DFT results

* BaTa2O6 [#162], tungsten incorporated on the tantalum sublattice (WTa): DD-RSH-CAM transition level ε(-3/-2) measured down from the CBM 0.60 eV
* CaMgB14 [Imma], B vacancy, site 8h at 0 0.14 0.38: r2SCAN with HSE06 band edges transition level ε(-1/0) measured down from the CBM 0.42 eV
* anatase TiO2 [#141], interstitial magnesium atom (Mg_i): DD-RSH-CAM (remark: further charges may be stable; this method failed its lab check on such levels) transition level ε(+1/+2) measured down from the CBM 0.42 eV
* Sr5Ge2N6 [#15], sulfur incorporated on the nitrogen sublattice (SN), 8f site at (0.22, 0.07, 0.44): r2SCAN with HSE06 band edges transition level ε(-1/+1) measured down from the CBM 0.43 eV
* hexagonal La2O3 [P-3m1], Ti on La's site: r2SCAN with HSE06 band edges (remark: this method failed its lab check on such levels) transition level ε(-3/-2) measured down from the CBM 0.16 eV
* Sr3Ta6Si4O26 [#189], tantalum-on-silicon antisite defect (TaSi): r2SCAN with HSE06 band edges (remark: further charges may be stable) transition level ε(0/+1) measured down from the CBM 0.18 eV
* Ba2GaNbO6 [#225], lanthanum incorporated on the barium sublattice (LaBa): r2SCAN with HSE06 band edges (remark: further charges may be stable) transition level ε(0/+1) measured down from the CBM 0.63 eV
* wolframite-type InVO4 [P2/c], V on In's site: r2SCAN with HSE06 band edges (remark: further charges may be stable) transition level ε(+1/+2) measured down from the CBM 0.82 eV, transition level ε(0/+1) measured down from the CBM 0.49 eV
* h-BN [P63/mmc], interstitial Al: r2SCAN+rVV10 with HSE06 band edges (remark: further charges may be stable) transition level ε(-2/-1) measured down from the CBM 0.13 eV
* Li4GeO4 [#63], iron incorporated on the lithium sublattice (FeLi), 8g site at (0.15, 0.27, 0.25): r2SCAN with HSE06 band edges transition level ε(-2/-1) measured down from the CBM 0.29 eV
* Dion–Jacobson CsBa2Ta3O10, tungsten incorporated on the tantalum sublattice (WTa), site multiplicity 2, Wyckoff letter h, frac. coords 0.5 0.5 0.21: r2SCAN with HSE06 band edges (remark: further charges may be stable) transition level ε(0/+1) measured down from the CBM 0.37 eV
* ordered BaHf0.5Ti0.5O3 [#99], niobium incorporated on the titanium sublattice (NbTi): r2SCAN with HSE06 band edges (remark: further charges may be stable) transition level ε(0/+1) measured down from the CBM 0.45 eV